First-principles data

Compound & Symmetry & System & Functional & Remark & out-of-plane strain normal to (0001) [%] \\
\hline
GaAl3BAs5 & R3m & -1.5% biaxial strain in the (0001) plane & HSE & - & 0.689 \\
SnBi₂Se₂Te₂ & R3m & +0.8% biaxial strain in the (0001) plane & rVV10 & - & -0.925 \\
Mg₂PbS₃ & P-3m1 & -1% biaxial strain in the (0001) plane & r²SCAN & - & 0.666 \\
Pb₄SnTe₅ & R-3m & -3% biaxial strain in the (0001) plane & r²SCAN & - & 3.019 \\
AlBPSb & P3m1 & +1% biaxial strain in the (0001) plane & r²SCAN & - & -0.273 \\
HgGa₄P₄Se & R3m & -0.75% biaxial strain in the (0001) plane & HSE & - & 0.360 \\
ZrS₂ & R-3m & -0.5% biaxial strain in the (0001) plane & r²SCAN+D3(BJ) & - & 0.240 \\
Ga₃Al₃TeSe₂S₃ & P31m & -2% biaxial strain in the (0001) plane & r²SCAN+D3(BJ) & - & 1.400 \\
Co₂AlGe₂ & P-3m1 & +1% biaxial strain in the (0001) plane & r²SCAN & - & -0.543 \\
C40 CrSi2 & P6222 & -0.5% biaxial strain in the (0001) plane & r²SCAN & - & 0.248 \\
Sn2GeSi5 & P3m1 & +1.6% biaxial strain in the (0001) plane & r²SCAN & - & -0.484 \\
ordered PtS₀.₇₅Se₁.₂₅ & P3m1 & +2% biaxial strain in the (0001) plane & r²SCAN+D3(BJ) & - & -4.314 \\
WTe₂ & R3m & +1.5% biaxial strain in the (0001) plane & r²SCAN+rVV10 & doubtful: two programs disagree under rev-vdW-DF2 & -1.013 \\
Cd₄Hg₂STe₅ & P3m1 & +2% biaxial strain in the (0001) plane & r²SCAN & - & -1.677 \\
MgYAu₂Cd₂ & P-3m1 & +0.5% biaxial strain in the (0001) plane & r²SCAN & - & -0.413 \\
Y₂Sc₃In₂N₇ & R3m & -3% biaxial strain in the (0001) plane & HSE & - & 1.495 \\
ZnAl4As4S & R3m & +2.4% biaxial strain in the (0001) plane & r²SCAN & - & -1.149 \\
Ti₂Se & P6₃/mmc & -3.6% biaxial strain in the (0001) plane & r²SCAN & - & 2.153 \\
ordered AlTlS₀.₅Se₁.₅ & P3m1 & -3% biaxial strain in the (0001) plane & r²SCAN & - & 1.669 \\
SrMgSe₂ & R-3m & +1% biaxial strain in the (0001) plane & r²SCAN & - & -0.678 \\
NiRhF₆ & R-3 & +1.2% biaxial strain in the (0001) plane & r²SCAN & - & -0.885 \\
MgSn₄Se₅ & R-3m & +1% biaxial strain in the (0001) plane & r²SCAN & - & -0.969 \\
CaAu₂AgZn₂ & P-3m1 & -3% biaxial strain in the (0001) plane & r²SCAN & - & 4.661 \\
Cd3Se2Te & P3m1 & +1.5% biaxial strain in the (0001) plane & HSE & - & -1.217 \\
Mg₂Al₂S₃Te₂ & P-3m1 & -0.8% biaxial strain in the (0001) plane & HSE06+D3 & - & 0.292 \\
HfZr₂ & P6/mmm & -0.5% biaxial strain in the (0001) plane & r²SCAN & - & 0.192 \\
PtPd₂ & P-3m1 & +3% biaxial strain in the (0001) plane & r²SCAN & - & -3.019 \\
Ag3AuTeSe & R3 & -0.8% biaxial strain in the (0001) plane & HSE & - & 0.333 \\
ordered Ga₀.₅Al₀.₅As & P3m1 & +0.5% biaxial strain in the (0001) plane & r²SCAN & - & -0.190 \\
MgCd2Hg2Te5 & R3m & +1% biaxial strain in the (0001) plane & r²SCAN & - & -0.802 \\
rhombohedral MoS₂ & - & -2.4% biaxial strain in the (0001) plane & rev-vdW-DF2 & - & 1.523 \\
LaCoPoO6 & P312 & +1.5% biaxial strain in the (0001) plane & r²SCAN & - & -1.589 \\